DFT results

a V_O + NH complex near the a-HfO2/a-InGa3Zn2O8 interface (0.2 Å into the amorphous HfO2 from interface 1) was studied in HISS (remark: one site in one model; shallow levels aren't counted; the passivant doesn't stay bonded at the defect; includes a wider rearrangement of the stack; a more oxidized form may be more stable), where its lowest-formation-energy charge state with the Fermi level at the valence band edge of amorphous InGa3Zn2O8 equals 6 e.